compound & space group & system & functional & remark & result \\
\hline
InGaZnO₄ & #10 & Au substituting for Ga, Ga and Zn ordered in rows, charge +1, spin 1/2, about Cs symmetry, nucleus: In with 6 O at 2.13 to 2.23 Å, 4.85 Å from the atom with the most spin, mean of 2 alike & PBEsol on HSE06 geometries & the sign means little, as η is near 1 & quadrupole coupling eQVzz/h of ¹¹⁵In 153 MHz \\
dissociation step *CH₃C → *CH₃ + *C on the (111) facet of Rh & - & - & RPBE//rev-vdW-DF2 & - & activation barrier from the adsorbed reactant 1.80 eV \\
amorphous 1:4:1 indium-gallium-zinc oxide & - & O atom (bonded to 1 In and 2 Ga; 3.42 Å from the defect) at an O vacancy (charge +2; the missing O was bonded to 1 In and 2 Ga; nearest metals Ga at 2.4 Å, In at 2.5 Å, Ga at 2.9 Å, Ga at 2.9 Å and Ga at 3.3 Å) & LAK on r2SCAN geometries & such values missed their lab check; a learned potential made the glass & quadrupole coupling C_Q of ¹⁷O 5.16 MHz \\
zinc-blende GaAs & #216 & O substituting for As, charge 0, spin 1/2, about C3v symmetry, nucleus: Ga with 3 As at 2.46 Å, with the most spin & r2SCAN on HSE06 geometries & this charge is never the stable one; the isotropic part lacks core polarization; in a test radical the isotropic part was over 25% off the all-electron value & isotropic ⁶⁹Ga hyperfine coupling a 1667 MHz; axial ⁶⁹Ga hyperfine coupling b (A∥ = a + 2b) 75.8 MHz \\
clean Ru(0001) & - & reaction RuCp2 → C10H9Ru* + H* (by C-H scission; RuCp2 = bis(cyclopentadienyl)ruthenium) at a full inhibitor layer of (dimethylamino)trimethylsilane (bound by SiMe3(NMe2) → SiC5H14N* + ½ H2; 1.9 per nm²), less one molecule per cell,, 1.57 nm² cell & r2SCAN+rVV10 & other bonds change too; the inhibitors move aside, over an unknown barrier & Bader charge of the reacting Ru atom at the transition state 0.09 e; Bader charge of the reacting C atom at the transition state -0.28 e; Bader charge of the reacting H atom at the transition state -0.05 e \\
H₂S/β-Si₃N₄(0001) with 6.0 nm⁻² Si–H and 6.0 nm⁻² NH & - & coverage 0.67 per nm², intact & CCSD(T)-corrected RPA+rSE//r2SCAN+rVV10 & not checked against measurements & adsorption energy (negative if bound) -0.25 eV \\
unsupported (011) nanosheet comprising 8 cationic layers of m-HfO₂ (P21/c) & - & 2×1 cell, bare & r2SCAN+rVV10 & not checked against measurements & surface stress along the cell's 10.17 Å edge (positive if tensile) -1.66 N/m; surface stress perpendicular to the cell's 10.17 Å edge (positive if tensile) 2.11 N/m; magnitude of the shear surface stress along the cell's 10.17 Å edge 0.31 N/m \\
Co substituting for N in free-standing single-layer h-BN & - & - & r2SCAN+rVV10 & depends on the cell's size; not checked against measurements & formation energy when neutral (from hcp Co and N2 gas) 7.94 eV \\
monoclinic ZrO2 & P21/c & Cl on O's site next to interstitial H, charge 0, on the O site with 3 Zr at 2.05 to 2.16 Å, atom: Zr with 6 O at 2.05 to 2.35 Å, 1 H at 2.14 Å and 1 Cl at 2.77 Å, 2.1 Å from the defect & r2SCAN ΔSCF & such values missed their lab check, which had only other elements & core-level Zr 3d binding-energy shift (relative to the perfect crystal) 0.16 eV; initial-state part of the Zr 3d shift (relative to the perfect crystal) 0.33 eV; final-state (screening) part of the Zr 3d shift (relative to the perfect crystal) -0.17 eV \\
w-Al₀.₇₅Sc₀.₂₅N:Y with Y at 8.33% of cation sites & - & (0001) film at -3% biaxial strain, one quasi-random Al32Sc12Y4N48 cell & DFT-PBEsol & not checked against measurements & static permittivity perpendicular to c (at fixed strain) 10.06; static permittivity along c (at fixed strain) 12.45 \\
bare m-HfO₂(1̄11) surface & - & top Hf atom (originally bonded to 6 O) carrying 1 hfac (the surface has 1 H on its O atoms), 1.31 nm² cell & r2SCAN+rVV10 & - & Bader charge of the Hf atom 2.77 e; total Bader charge of the ligands -0.82 e; outward displacement of the Hf atom 0.06 Å; length of the Hf atom's shortest bond to the surface 2.06 Å; number of the Hf atom's remaining bonds to the surface 6 \\
H/Si(110) (H-capped everywhere but the reacting site) & - & band of the Si-H stretch of SiH bonded to two Cl and Si (one mode per cell) at the reacting site after the step SiH2Cl2(g) → SiHCl2* + H* (at two bonded surface atoms (bare Si and bare Si)), 1.3 nm² cell & r2SCAN+rVV10 & the product may have lower forms & harmonic wavenumber 2251 cm-1; anharmonic wavenumber (Morse estimate) 2172 cm-1; harmonic wavenumber with D in place of H 1620 cm-1 \\
pristine NiSi(010) in the Pnma setting with b as the smallest lattice parameter & - & C atom (bonded to 2 H, N and C) of intact adsorbed HNEtMe, coverage 0.89 per nm² & r2SCAN ΔSCF on r2SCAN+rVV10 geometries & not checked against measurements; the thin slab distorts; the surface is metastable, as it has a lower form & core-level C 1s binding-energy shift (relative to C bonded to 2 H, N and C in gaseous HNEtMe, after adding the adsorbate-free surface's work function) -0.24 eV; initial-state part of the C 1s shift (relative to C bonded to 2 H, N and C in gaseous HNEtMe, after adding the adsorbate-free surface's work function) 2.03 eV; final-state (screening) part of the C 1s shift (relative to C bonded to 2 H, N and C in gaseous HNEtMe, after adding the adsorbate-free surface's work function) -2.27 eV \\
gas-phase dissociative ionization e⁻ + RhCp(CO)(SMe2) → RhCp(SMe2) + CO⁺ + 2 e⁻ & - & - & B2GP-PLYP-D3(BJ)//ωB97X-D3(BJ) & not checked against measurements; a ground state's spin is unsure & thermochemical threshold energy at 0 K 16.84 eV \\
hydroxylated MgO(111) surface with 13.1 bridging OH groups per nm² & - & O atom (bonded to O of the surface; accepting 2 H bonds from O) of adsorbed atomic O, coverage 1.09 per nm² & r2SCAN ΔSCF on r2SCAN+rVV10 geometries & not checked against measurements; at best metastable, as a reacted form is lower & initial-state part of the O 1s shift (relative to O bonded to 2 H in gaseous H2O) -2.83 eV \\
the gas-phase reaction InH2F → InH + HF & - & - & ωB97M-V//PBE0-D3(BJ) in PySCF & not checked against measurements & reaction enthalpy at 298 K 79.0 kJ/mol \\